{"formula": "monoclinic Sn2MoNbS5Se3", "sg": "Cm", "xc": "rev-vdW-DF2", "average distance between Nb and its 6 nearest neighbours [Å]": 2.514, "average distance between Mo and its 6 nearest neighbours [Å]": 2.500}
{"formula": "monoclinic ordered Ta0.5Nb0.5P", "sg": "Pc", "xc": "DFT (PBE)", "average distance between Nb and its 6 nearest neighbours [Å]": 2.543, "average distance between Ta and its 6 nearest neighbours [Å]": 2.542}
{"formula": "Nb2W2SSe7", "sg": "Pm", "xc": "r2SCAN+D3(BJ)", "average distance between Nb and its 6 nearest neighbours [Å]": 2.575}
{"formula": "monoclinic ordered HfTa0.25Nb0.75Re", "sg": "P2/m", "xc": "DFT (PBEsol)", "average distance between Nb and its 6 nearest neighbours [Å]": 2.687, "average distance between Ta and its 6 nearest neighbours [Å]": 2.687}
{"formula": "monoclinic NbCl4 (niobium(IV) chloride)", "sg": "C2/m", "xc": "PBE+D3(BJ)", "average distance between Nb and its 6 nearest neighbours [Å]": 2.420}
{"formula": "orthorhombic ordered Ta0.5Nb0.5AsO5", "sg": "Pmc21", "xc": "DFT (PBE)", "average distance between Nb and its 6 nearest neighbours [Å]": 1.979}
{"formula": "monoclinic ordered Ta0.25Nb0.75P", "sg": "C2", "xc": "DFT (PBEsol)", "average distance between Nb and its 6 nearest neighbours [Å]": 2.521, "average distance between Ta and its 6 nearest neighbours [Å]": 2.521}
{"formula": "monoclinic Nb2YLaO8", "sg": "P2", "xc": "DFT (PBE)", "average distance between Nb and its 6 nearest neighbours [Å]": 2.048}